First-principles data

Compound & Space group & Case & Method & Remark & Result \\
\hline
gas-phase dissociative ionization e⁻ + BCl3(NCMe) → BCl2(NCMe) + Cl⁺ + 2 e⁻ & - & NCMe: acetonitrile & r²SCAN-D4//ωB97X-D3(BJ) & not checked against measurements & thermodynamic threshold energy at 0 K 16.45 eV \\
surface reaction CH3C(O)CHCHCHCHCH_ads → CH2C(O)CHCHCHCHCH_ads + H_ads on single-crystal Mo(110) & - & - & rev-vdW-DF2 & this method missed its lab check & activation energy from the adsorbed reactant 0.79 eV \\
m-hafnium oxide & - & Mo at the Hf position, charge -2, spin 1, about C1 symmetry, nucleus: Hf with 7 O at 2.03 to 2.25 Å, 3.16 Å from the atom with the most spin & DD-PBE0 on HSE06 geometries & this charge is never the stable one & site spin magnetisation (Voronoi-cell integration) -0.004 electrons \\
anatase TiO2 & I41/amd & Ni on Ti's site & DD-RSH-CAM & this charge state isn't settled & dNN(Ni–O) at q = -1 1.97 angstrom; displacement of Ni from the lattice site in charge state -1 0.01 angstrom; dNN(Ni–O) at q = -2 2.03 angstrom; displacement of Ni from the lattice site in charge state -2 0.00 angstrom; dNN(Ni–O) at q = -4 2.02 angstrom; displacement of Ni from the lattice site in charge state -4 0.00 angstrom \\
the Cu vacancy on Al-terminated D513 Cu2Al3(0001) & - & top atoms shifted to the lowest form found in the cut's own cell & GGA-PBEsol & not checked against measurements; its lowest form is Al vacancy plus Al on Cu's site; this form of the face wouldn't be stable in equilibrium & effective formation energy E_f,eff at T = 300 °C, referenced to the stoichiometric bulk 0.73 eV \\
single Ir atom inserted into an organosilicate glass network (SiCOH) with a 2:3 ratio of methyl groups to Si atoms & - & net charge -1, Fermi energy at midgap, cell average over ground-state sites & r²SCAN & not checked against measurements; the glass is a bond-switching model & solution energy relative to bulk Ir 4.63 eV; solution energy relative to a free iridium atom -2.47 eV \\
magnesium oxide (MgO) & - & Sb at the Mg position, +1 charge state, excluding phonon scattering by free carriers & HSE06 (partly with r²SCAN force constants) + T-matrix and Boltzmann transport & the same calculation in r2SCAN missed its lab check on dopants that give free carriers; the defect's scattering is probably a little low & defect concentration giving ΔκL/κL,0 = −10% at room temperature 1.6e+19 per cm³; defect concentration giving ΔκL/κL,0 = −50% at room temperature 2.4e+20 per cm³ \\
aqueous [Ga(H2NSO3)(H2O)5]²⁺ & - & octahedral, singlet, ligand bound by 1 sulfuryl O; ligand, in any protonation state: sulfamate & B3LYP-D4/C-PCM with no outer waters & - & largest harmonic wavenumber 3786 1/cm \\
amorphous Si40O70 (SiOₓ, x = 1.75) & - & one H2 molecule, most favorable site in one cell, center to nearest glass atom 3.04 Å before insertion, shortest contact after insertion 2.78 Å for H–O, no thermal motion & r²SCAN+rVV10 & the glass is a bond-switching model & highest harmonic frequency of the guest (host atoms fixed) 4350 1/cm; 2nd highest harmonic vibrational wavenumber of the guest in the rigid glass 280 1/cm; guest harm. vib. freq. (3rd highest, glass fixed) 230 1/cm; 4th highest harmonic vibrational wavenumber of the guest in the rigid glass 160 1/cm; 5th highest harmonic vibrational wavenumber of the guest in the rigid glass 120 1/cm \\
α-AuSe & C2/m & r2SCAN structure, axes b < c < a & r²SCAN + Boltzmann transport with a constant mean free path & not checked against measurements; without dispersion, so weakly bound layers or chains may lie too far apart & [ρ(B) − ρ(0)]/ρ(0) (orbital, B ⊥ J, mean of three axes, Bλ = 100 T nm) 1.3 %; [ρ(B) − ρ(0)]/ρ(0) (orbital, B ⊥ J, mean of three axes, Bλ = 1000 T nm) 97 %; orbital LMR at B × MFP = 100 T nm (mean of three axes) 0.35 %; orbital LMR at B × MFP = 1000 T nm (mean of three axes) 6.4 % \\
scandium substituted for aluminum at the coincidence interface of Al3Sc(111) and oxygen-terminated alpha-quartz SiO2(0001) & - & SiO2 strained 1.7% and 1.7% to fit a 3:4 surface-cell match at 30°, antisite density one per 0.87 nm² & GGA-PBEsol & not checked against measurements; an idealized interface, with no sites tried inside the SiO2; the partner has distorted; a lower structure may exist & segregation energy at the most stable site, relative to a substitutional site in bulk Al3Sc (negative = favorable segregation) -1.89 eV \\
amorphous SiO2 with 4.1 OH per nm² & - & etch step (*O)2SiF2 + H(g) → (*O)SiF2• + *OH (H• breaking the Si-O back bond, from the O side; once the site has reacted with 1 HF), at a site with one Si that starts bonded to F at 1.57, F at 1.58, O at 1.60 and O at 1.61 Å, whose 1.61 Å bond breaks, 1.45 nm² cell & transition-state theory on HSE06-D3(BJ)//r²SCAN+rVV10 with a CCSD(T) cluster correction & this method missed its lab check on barriers; a lower path may exist; one patch of a glass that a learned potential made; one site of one small amorphous model; semilocal DFT tends to lower or remove radicals' barriers; the surface is metastable, as it has a lower form & decadic logarithm of the barrier-crossing frequency per vacant site in s⁻¹ from the gas at 1 Torr and 25 °C -25.7; decadic logarithm of the barrier-crossing frequency per vacant site in s⁻¹ from the gas at 1 Torr and 250 °C -12.5; decadic logarithm of the barrier-crossing frequency per vacant site in s⁻¹ from the gas at 1 Torr and 600 °C -5.5 \\